First-principles data

- Ti3Sn7O20 (space group Cmmm), at 600 K: DFT (r2SCAN) κL,a 7.3 W/mK, κ_lat (b axis) 6.8 W/mK, κL,c 8.8 W/mK
- AlCr₅Se₈ (space group F4̄3m), at T = 300 K: DFT (r2SCAN) lattice contribution to the thermal conductivity 9.9 W/mK, lattice thermal conductivity without isotope scattering 10 W/mK, polycrystalline lattice thermal conductivity (100 nm grain size) 4.3 W/mK, phonon thermal diffusivity 5.5 mm²/s, CV 1.81 MJ/(m³ K), heat-capacity-weighted anharmonic phonon linewidth as a percentage of frequency 0.62
- 6R-lead iodide, at T = 300 K: r²SCAN+rVV10 lattice contribution to the thermal conductivity 0.83 W/mK, lattice thermal conductivity without isotope scattering 0.83 W/mK, polycrystalline lattice thermal conductivity (100 nm grain size) 0.65 W/mK, phonon thermal diffusivity 0.87 mm²/s, CV 0.96 MJ/(m³ K), heat-capacity-weighted anharmonic phonon linewidth as a percentage of frequency 4.4
- β-technetium trichloride, at T = 300 K: r²SCAN+rVV10 lattice contribution to the thermal conductivity 7.4 W/mK, lattice thermal conductivity without isotope scattering 7.5 W/mK, polycrystalline lattice thermal conductivity (100 nm grain size) 4.6 W/mK, phonon thermal diffusivity 4.2 mm²/s, CV 1.75 MJ/(m³ K), heat-capacity-weighted anharmonic phonon linewidth as a percentage of frequency 0.93
- Sr₃Mg₂Cu₂As₄ (space group P3̄m1), at T = 300 K: DFT (r2SCAN) lattice contribution to the thermal conductivity 4.0 W/mK, lattice thermal conductivity without isotope scattering 4.1 W/mK, polycrystalline lattice thermal conductivity (100 nm grain size) 2.9 W/mK, phonon thermal diffusivity 2.4 mm²/s, CV 1.68 MJ/(m³ K), heat-capacity-weighted anharmonic phonon linewidth as a percentage of frequency 1.3
- Sn₂Se₃S (space group Pm), at T = 300 K: r²SCAN+rVV10 κL,a 1.4 W/mK, κ_lat (b axis) 9.4 W/mK, κL,c 9.3 W/mK
- La₃MgAlSe₇ (space group P6₃), at T = 300 K: r²SCAN+rVV10 κL,a 1.2 W/mK, κ_lat (b axis) 1.2 W/mK, κL,c 2.0 W/mK
- CrSnIrO₆ (space group P4₂nm), at T = 300 K: r²SCAN+U κL,a 30 W/mK, κ_lat (b axis) 30 W/mK, κL,c 38 W/mK